| Crystal | Space group | Case | Method | Remark | Result |
|---|---|---|---|---|---|
| NiSi | Pnma | O trapped at a vacancy of Si, O next to 1 Si and 3 Ni, including the vacancy's formation, O taken from H2O with release of H2, removed Si referred to the pure element | r2SCAN+rVV10 on rescaled r2SCAN geometries | not checked against measurements | solution energy E_sol excluding zero-point energy 3.11 eV; heat of solution with the ZPE correction calculated in r2SCAN 2.89 eV |
| tungsten disilicide | I4/mmm | Be_Si center, element-rich limits at μi = μi(pure element) or where a vacancy formation energy reaches zero, other compounds neglected | RPBE on r2SCAN geometries | not checked against measurements; may not be converged with the cell's size | solution energy of Be under W-rich conditions, relative to bulk Be -0.31 eV; solution energy of Be under Si-rich conditions, relative to bulk Be 0.14 eV |
| Co atom inserted into amorphous La₂Hf₂O₇ | - | charge state +3, EF at midgap, averaged over the lowest-energy site of each cell | DD-PBE0 on r2SCAN geometries | not checked against measurements; a learned potential made the glass; the glass settled further in some cells | E_sol (ref. free Co atom) -2.58 eV |
| platinum dialuminide | Fm3̄m | Si_Al center, element-rich limits at μi = μi(pure element) or where a vacancy formation energy reaches zero, other compounds neglected | RPBE on r2SCAN geometries | not checked against measurements | solution energy of Si under Pt-rich conditions, relative to bulk Si -0.86 eV; solution energy of Si under Al-rich conditions, relative to bulk Si 0.46 eV |
| ZrC | Fm-3m | Os on C's site | PBEsol on r2SCAN geometries | not checked against measurements | Os impurity formation energy, referenced to bulk Os and diamond 7.35 eV |
| RuTi | Pm3̄m | Ga_Ti center, element-rich limits at μi = μi(pure element) or where a vacancy formation energy reaches zero, other compounds neglected | optB86b-vdW on r2SCAN geometries | not checked against measurements | solution energy of Ga under Ru-rich conditions, relative to bulk Ga -1.32 eV; solution energy of Ga under Ti-rich conditions, relative to bulk Ga 0.20 eV |
| nickel disilicide | Fm3̄m | Nb_Ni center | PBEsol on r2SCAN geometries | not checked against measurements | defect formation energy of dissolved Nb, chemical potentials fixed by bulk Nb and bulk Ni 2.85 eV |
| Mo2C | Pbcn | interstitial Be | optB86b-vdW on r2SCAN geometries | not checked against measurements | heat of solution of Be from bulk beryllium 1.65 eV |
| iridium monosilicide | Pnma | Ta_Si center | optB86b-vdW on r2SCAN geometries | not checked against measurements | defect formation energy of dissolved Ta, chemical potentials fixed by bulk Ta and bulk Si 1.12 eV |
| additional zinc atom in an amorphous SiOCN matrix containing 11% hydrogen | - | q = 0, average of the lowest-energy sites of the cells | PBEsol on r2SCAN geometries | not checked against measurements; the glass is a bond-switching model | heat of solution relative to bulk Zn 0.68 eV; E_sol (ref. free Zn atom) -0.90 eV |
| niobium disilicide | P6₂22 | Cd_Nb center | r²SCAN | not checked against measurements | defect formation energy of dissolved Cd, chemical potentials fixed by bulk Cd and bulk Nb 4.62 eV |
| TaC | Fm-3m | Sb on C's site | r²SCAN | not checked against measurements; may not be converged with the cell's size | Sb impurity formation energy, referenced to bulk Sb and diamond 8.56 eV |
| tantalum mononitride | P6̄2m | Al_Ta center, most favorable crystallographically distinct site | RPBE on r2SCAN geometries | not checked against measurements; may not be converged with the cell's size | defect formation energy of dissolved Al, chemical potentials fixed by bulk Al and bulk Ta 1.30 eV |
| Hf atom inserted into amorphous W₅₀Si₂₀N₃₀ | - | starting positions at the largest voids, after relaxation, mean over sites | r²SCAN | not checked against measurements; a learned potential made the glass; the glass settled further at some sites | heat of solution relative to bulk Hf -1.76 eV |